1. NbVNi6 (No. 187): SevenNet-l3i5 (machine-learned potential) energy of formation -0.25 eV per atom
2. IrCu (No. 129): r²SCAN volume 13.0 Å³ per atom
3. SrZrPt2 (No. 123), (110) slab, film thickness 12.0 Å: HISS work function 2.98 eV
4. NiSi (No. 59), Al_{Si} defect, 25% Al substitution: SCAN density of states within about 0.4 eV of the Fermi level 0.205 states/eV per atom
5. NiGeO3 (No. 148): GGA-PBEsol calculated band gap 0.99 eV
6. HfZrGe2As2 (No. 99), Zr_{Hf}⁰ defect, supercell of 24 atoms: HSE density of states within about 0.4 eV of the Fermi level 0.260 states/eV per atom
7. Hf3SnO8 (No. 215): HSE energy of formation -3.18 eV per atom
8. L12 MnPt3, Mg_{Mn} defect, on 1 of 8 sublattice sites: GGA-PBEsol lattice constant a 3.875 Å, mean distance from the doped site to its 12 nearest neighbours 2.758 Å, change in volume per atom 0.223 %
9. RbLiSnF6 (No. 149), V_{F}⁰ defect, supercell of 27 atoms: GGA-PBEsol net spin moment of the cell 1 μB
10. ilmenite-type CdSnO3, C_{O} defect, on 1 of 24 sublattice sites: r²SCAN net spin moment of the cell 2 μB
11. Sc3Cu2Al (No. 123): r²SCAN density of states within about 0.2 eV of the Fermi level 0.594 states/eV per atom
12. TiSiO4, thin film exposing the (010) face, around 9 Å in thickness, indices relative to the ordered structure's axes, outermost O exchanged for Se: HSE (remark: doubtful: the run may have ended in a false, metastable or unconverged electronic or spin state) work function 5.30 eV
13. KInSe (No. 63), (110) slab, film thickness 11.8 Å: r2SCAN+D3(BJ) ionization potential 4.00 eV
14. CaAgRhH6 (F-43m): HSE calculated widest gap near the Fermi level 3.406 eV, calculated gap between filled and empty levels 3.406 eV
15. La3Pt3P2 (No. 63), (010) slab, film thickness 11.0 Å: r2SCAN+SOC work function 3.40 eV
16. In2Ga6P7As (R3m), B substituting for Ga (site 6 of 6), 1 in 18: r2SCAN+SOC (remark: doubtful: it includes the strain energy of another functional's geometry) substitution energy 1.66 eV
17. WVS3Se (No. 156), v_{V}⁰ defect (next to 3 S and 3 Se), 36-atom supercell, referenced to the pure elements: r2SCAN+D3(BJ) (remark: doubtful: the cells may differ in a second way, such as a distortion that only some of them made, so their differences needn't come from the stated change) defect formation energy 4.54 eV
18. NaCrSe2 (No. 160), (11-20) slab, film thickness 5.6 Å: r2SCAN+rVV10 (remark: doubtful: it includes the strain energy of another functional's geometry) surface energy 0.90 J/m²
19. CdPbAs2 (No. 122), V_{As}⁰ defect, supercell of 32 atoms: r²SCAN calculated gap between filled and empty levels 0.000 eV
20. HfZrS2Se2 (No. 11), free-standing 2D crystal, thickness of 2 layers: DFT-LDA ionization potential 6.03 eV
21. Sr2Au4InSi3 (No. 115), V_{Si}⁰ defect (4-fold site), supercell of 30 atoms: r²SCAN density of states within about 0.4 eV of the Fermi level 0.423 states/eV per atom
22. Hf3S5Te (No. 156), Cl_{S} defect (site 3 of 5), on 1 of 20 sublattice sites: DFT-LDA density of states within about 0.4 eV of the Fermi level 0.277 states/eV per atom
23. V8Au (No. 139), (110) slab, film thickness 12.5 Å: r2SCAN+SOC (remark: doubtful: it includes the strain energy of another functional's geometry) surface energy 3.22 J/m²
24. BaIrSbO6 (No. 149), (11-20) slab, film thickness 10.6 Å: GAM (remark: doubtful: it includes the strain energy of another functional's geometry) surface energy 0.71 J/m²
25. ZrTaMo14 (No. 65), V_{Mo}⁰ defect (site 1 of 6), supercell of 32 atoms: r²SCAN density of states within about 0.4 eV of the Fermi level 0.641 states/eV per atom
26. LiMgPtSb (No. 216): rMS-RPBEl (remark: doubtful: it includes the strain energy of another functional's geometry) energy of formation -0.64 eV per atom
27. Ca2MgAsSb (No. 36), (100) slab, film thickness 4.4 Å: r²SCAN electron affinity 2.80 eV
28. YAuAgIn (F-43m), (110) surface, 9.7 Å film: DFT-LDA work function 4.13 eV
29. CoPtNi3 (No. 160), (11-20) slab, film thickness 7.7 Å: HSEsol calculated band gap 0.00 eV
30. La3CuO6, thin film exposing the (110) face, with a thickness of about 10 Å, orientation given in the ordered crystal's own axes: GGA-PBEsol ionization potential 5.20 eV
31. RuNiAl12 (No. 38), H_{i}⁰ defect, 28-atom supercell, referenced to the pure elements: DFT-LDA (remark: doubtful: it includes the strain energy of another functional's geometry) defect formation energy 0.42 eV
32. In5Ga3P6Sb2 (No. 42), V_{In}⁰ defect (next to 4 P), supercell of 32 atoms: GAM calculated widest gap near the Fermi level 0.749 eV, calculated gap between filled and empty levels 0.000 eV